DFT results

| compound | space group | case | method | remark | result |
|---|---|---|---|---|---|
| α-LiSiNO | - | ε_[010] = -1.2%, uniaxial | r2SCAN+D3(BJ)-ATM | - | orientationally averaged effective hole mass (harmonic average) 2.132 mₑ; strain energy per atom 0.689 meV/atom; uniaxial stress (tension positive) -1.987 GPa |
| ordered AlAs0.5Sb0.5 | R3m, no. 160 | - | PBEsol+D3(BJ) | - | orientationally averaged effective hole mass (harmonic average) 0.209 mₑ |
| Sc2In2AlN5 | C2/m, no. 12 | ε_[010] = +0.75%, uniaxial | PBEsol | - | orientationally averaged effective hole mass (harmonic average) 0.710 mₑ; strain energy per atom 0.592 meV/atom; uniaxial stress (tension positive) 2.420 GPa |
| Sr2MgWO6 | I4/m | -3% biaxial strain in the (001) plane | PBEsol | doubtful | orientationally averaged effective hole mass (harmonic average) 9.151 mₑ |